[HSE] orthorhombic VAgK2Se4 [Fddd], Cl_Se defect, 1-in-16 replacement: ΔV_atom/V_atom = 1.424 %
[TPSS] rock-salt AgCl(001) surface, film thickness 8.2 Å: ionization energy = 5.43 eV; vs experimental value: AgCl (Fm-3m): ionisation energy = 6 eV (photoemission threshold)
[r²SCAN] hexagonal Fe3V2Si [P6_3/mmc], Nb_V defect, 1-in-12 replacement: electronic density of states near the Fermi level (within about 0.4 eV) = 0.730 states/eV per atom
[HSE] monoclinic Cu4Ca3Si2(010) surface [C2/m], film thickness 4.0 Å: work function = 2.96 eV
[GGA-PBEsol] Sr2GdO4 [Pbam], (100) surface, 6.1 Å film: work function = 4.70 eV
[rev-vdW-DF2] CoTeI [P21/m], sheet, 1 layer: ionization energy = 5.10 eV
[GGA-PBEsol] orthorhombic Ti3SiC [Cmcm]: electronic density of states near the Fermi level (within about 0.4 eV) = 0.603 states/eV per atom
[AM05] tetragonal NbMnO4(100) surface [I-4m2], film thickness 5.8 Å: calculated band-gap energy = 0.00 eV
[PET-MAD-S 1.6 (machine-learned potential)] tetragonal SnGaMg5 [P4/mmm], Si_Ga defect, 1-in-8 replacement: ΔE_sub = 0.50 eV
[rVV10] triclinic Sb4S2SeTe3 [P1], Cl_Se defect, 1-in-4 replacement: cell length a = 4.238 Å, length of lattice vector b = 7.348 Å, lattice constant c = 10.10 Å, average distance from the impurity site to the 6 nearest atoms = 3.239 Å, ΔV_atom/V_atom = 1.492 %
[MACE-MPA-0 (machine-learned potential)] TiPd2Zn3 [P4mm], neutral Zn-on-Pd antisite (next to 4 Pd, 4 Ti and 6 Zn), 24-atom cell, from the pure elements: E_f = 1.13 eV
[r²SCAN] PbCdOCl2 [P21/c]: V/N = 23.0 A^3/atom
[r2SCAN+rVV10] trigonal AgPd2Mg7 [P3m1] (remark: doubtful: it includes the strain energy of another functional's geometry): formation energy per atom = -0.25 eV atom⁻¹
[r2SCAN+rVV10] trigonal BeNa2GeAs2 [P3m1], V_As^0 defect (next to 3 Ge), 54-atom host supercell, chemical potentials taken from the elemental phases (remark: doubtful: it includes the strain energy of another functional's geometry): E_f = 2.55 eV
[HSE] Pb4S3Se [R-3m], neutral Pb vacancy (next to 6 S), 32-atom cell: calculated maximum gap around the Fermi energy = 0.733 eV, calculated energy separation between the highest filled and lowest empty states = 0.000 eV
[r²SCAN] In2Ti3, (10-11) surface slab, roughly 8 Å in thickness, a {411} face of the cubic parent, outermost indium substituted with thallium (remark: doubtful): work function = 4.21 eV
[PET-OMat-S+D3(BJ) (machine-learned potential)] monoclinic InSbS [C2/m]: V/N = 28.1 A^3/atom
[GGA-PBEsol] TaNb9C5 [P3m1], B substituting for C (site 2 of 5), 6.67% B: electronic density of states near the Fermi level (within about 0.4 eV) = 0.524 states/eV per atom
[MACE-MPA-0 (machine-learned potential)] rhombohedral perovskite CeBaO3(11-20) surface, film thickness 6.2 Å: E_surf = 0.66 J m⁻²
[GGA-PBEsol] tetragonal In8Sr(100) surface [I4/mmm], film thickness 19.6 Å (remark: doubtful: the cells may differ in a second way, such as a distortion that only some of them made, so their differences needn't come from the stated change): work function = 3.92 eV
[TASK] α-quartz SiO2 [P3_221], Ge_O defect, 1-in-18 replacement: calculated maximum gap around the Fermi energy = 3.725 eV, calculated energy separation between the highest filled and lowest empty states = 1.946 eV; vs experimental value: undoped SiO2 (α-quartz, P3121): band gap = 8.9 eV
[HISS] rhombohedral In3Mg2(10-11) surface [R-3m], film thickness 11.5 Å: calculated band-gap energy = 0.00 eV
[r2SCAN+rVV10] tetragonal Al4Ni2CoRu [P4/mmm], Al_Co^0 defect, 32-atom host supercell, chemical potentials taken from the elemental phases (remark: doubtful: it includes the strain energy of another functional's geometry): E_f = 1.75 eV
[GGA-PBEsol] MgMnSn4 [Fmmm], Cu substituting for Mn, 1 in 4: electronic density of states near the Fermi level (within about 0.4 eV) = 0.463 states/eV per atom, DOS spin polarization near E_F = -6.94 %, total magnetic moment per cell = 0.337 μ_B, largest local spin magnetic moment μ_spin = 1.701 μ_B